{"formula": "trigonal Zr₆CoAs₂", "sg": "P31m, no. 157", "case": "neutral zirconium monovacancy (13-fold site), 27 atoms per supercell", "xc": "r2SCAN", "mean radial displacement of the defect's first coordination shell (positive outward) [Å]": -0.014, "maximum atomic displacement in the host lattice [Å]": 0.173}
{"formula": "tetragonal TlCuSe", "sg": "P4/nmm, no. 129", "case": "neutral thallium monovacancy, 24 atoms per supercell", "xc": "r²SCAN+rVV10", "mean radial displacement of the defect's first coordination shell (positive outward) [Å]": -0.032, "maximum atomic displacement in the host lattice [Å]": 0.093}
{"formula": "hexagonal CeCo₃B₂", "sg": "P6/mmm, no. 191", "case": "neutral cerium monovacancy, 36 atoms per supercell", "xc": "PBEsol", "mean radial displacement of the defect's first coordination shell (positive outward) [Å]": -0.006, "maximum atomic displacement in the host lattice [Å]": 0.501}
{"formula": "trigonal Sc₂InAl₃N₆", "sg": "P3̄m1, no. 164", "case": "neutral scandium on the aluminum site (site 2 of 2), 48 atoms per supercell", "xc": "r2SCAN", "mean radial displacement of the defect's first coordination shell (positive outward) [Å]": 0.079, "maximum atomic displacement in the host lattice [Å]": 0.095}